Calculated properties

Formula	Symmetry	System	Theory	Remark	Result
F-covered amorphous SiO2 (4.1 F nm⁻²)	-	band of the symmetric Si-F stretch of F bonded to Si (one mode per cell), 1.5 nm² cell	r2SCAN+rVV10	such values missed their lab check in r2SCAN+rVV10; one small patch, and a learned potential made the glass	harmonic wavenumber 909 cm-1
ZnInGaO4	R3m, rhombohedral	Sc atom occupying an In lattice site (ScIn), ordered model, neutral, 1e20 defects/cm³	PBEsol (partly with r2SCAN force constants) + T-matrix and Boltzmann transport	the same calculation in r2SCAN missed its lab check; the real, disordered material conducts heat much less well	mean phonon-defect scattering rate from the force-constant change alone (0.5 THz) 0.00020 ns⁻¹; mean phonon-defect scattering rate from the force-constant change alone (1 THz) 0.0037 ns⁻¹; mean phonon-defect scattering rate from the force-constant change alone (1.5 THz) 0.031 ns⁻¹; mean phonon-defect scattering rate from the force-constant change alone (2 THz) 6.1 ns⁻¹; mean phonon-defect scattering rate from the force-constant change alone (3 THz) 6.5 ns⁻¹; mean phonon-defect scattering rate from the force-constant change alone (4 THz) 13 ns⁻¹
SiH(NMe2)3 adsorbed on fluorinated monoclinic HfO2(001), with 7.6 bridging F per nm²	-	coverage 0.95 per nm², intact	r2SCAN+rVV10	not checked against measurements; partly dissociated, with a bond stretched by over 18%; one of several forms of this termination; the surface is metastable, as it has a lower form	adsorption energy (negative if bound) -1.79 eV